- As5 B1 Ga4 (I-4, tetragonal), Se_As (next to 4 Ga), sublattice concentration 1/15: GGA-PBEsol substitution energy 0.45 eV
- Cu2 Ge1 Mg1 Te4 (I-42m, tetragonal), Pd_Cu, sublattice concentration 1/8: r²SCAN substitution energy 0.31 eV
- KNa2Au3As2 (R-3m), Sr substituting for Na, 1 in 8: HSE06 (remark: doubtful) substitution energy -0.64 eV
- LiNbO3-type LiTaO3, Nb_Li, sublattice concentration 1/8: r²SCAN substitution energy 3.45 eV
- O3 S1 (P21/c, monoclinic), Br_O (site 1 of 3), sublattice concentration 1/24: r²SCAN+D3(BJ) substitution energy 2.69 eV
- CdI2-type SnSe2, Pd_Sn, sublattice concentration 1/9: OFR2 (remark: doubtful: it includes the strain energy of another functional's geometry) substitution energy 0.17 eV
- As1 Ga4 Sb3 (P-4m2, tetragonal), Al_Ga (next to 2 As and 2 Sb), sublattice concentration 1/16: r²SCAN+rVV10 substitution energy -0.18 eV
- Ge2 O8 Sc1 Ta1 (I-4m2, tetragonal), Cl_O (site 1 of 2), sublattice concentration 1/32: SOGGA (remark: doubtful: it includes the strain energy of another functional's geometry) substitution energy 4.19 eV
- B2 O6 Sn1 Ti1 (R-3, rhombohedral), Zr_Ti, sublattice concentration 1/4: HSE06 (remark: doubtful: the cells may differ in a second way, such as a distortion that only some of them made, so their differences needn't come from the stated change) substitution energy -1.29 eV
- C15 NbCr2 (Fd-3m), Ge substituting for Cr, 1 in 16: MACE-MPA-0 (machine-learned potential) substitution energy -0.94 eV
- SiN2 (Pa-3), Ru substituting for Si, 1 in 16: MACE-MPA-0 (machine-learned potential) substitution energy 4.17 eV
- β-Lu2Si2O7, Ba_Lu, sublattice concentration 1/6: r²SCAN+D3(BJ) substitution energy 4.78 eV
- Ge9 Pd25 (P-3, trigonal), Sb_Ge (8-fold site), sublattice concentration 1/9: r²SCAN substitution energy 0.27 eV
- ZrVRh6 (P4/mmm), Mo substituting for V, 1 in 4: BEEF-vdW (remark: doubtful: it includes the strain energy of another functional's geometry) substitution energy 0.42 eV
- L12 AuCu3 (Pm-3m, cubic), Ga_Cu, sublattice concentration 1/24: r²SCAN substitution energy -0.24 eV
- S4 Se4 Sn3 Ta1 (P2/m, monoclinic), As_S (next to 2 Sn and 1 Ta), sublattice concentration 1/8: optB88-vdW substitution energy 1.58 eV
- Au1 Ga2 Pd2 (P4/mbm, tetragonal), Cd_Au, sublattice concentration 1/6: r²SCAN+SOC (remark: doubtful: it includes the strain energy of another functional's geometry) substitution energy -0.21 eV
- Cd4 S3 Te1 (R3m, rhombohedral), As_S (site 2 of 3), sublattice concentration 1/12: MACE-MPA-0+D3(BJ) (machine-learned potential) substitution energy 1.59 eV
- Co1 Mo1 Ru10 (R-3, rhombohedral), Ir_Co, sublattice concentration 1/4: vdW-DF-cx (remark: doubtful: it includes the strain energy of another functional's geometry) substitution energy -0.47 eV
- monoclinic WO3 (P21/c, monoclinic), Sn_W (site 1 of 2), sublattice concentration 1/8: r²SCAN (remark: doubtful) substitution energy 6.95 eV
- As5 In8 Sb3 (Pm, monoclinic), Ga_In (site 8 of 8), sublattice concentration 1/16: r²SCAN+rVV10 (remark: doubtful: it includes the strain energy of another functional's geometry) substitution energy 0.07 eV
- Mo1 O2 (Fm-3m, cubic), F_O, sublattice concentration 1/32: GGA-PBEsol substitution energy 0.62 eV
- Cr3 V1 (P4/mmm, tetragonal), Mo_V, sublattice concentration 1/8: N12 (remark: doubtful: it includes the strain energy of another functional's geometry) substitution energy 0.48 eV
- Sc3InGaN5 (R3m), Sn substituting for In, 1 in 4: HSE06 (remark: doubtful: it includes the strain energy of another functional's geometry) substitution energy 0.64 eV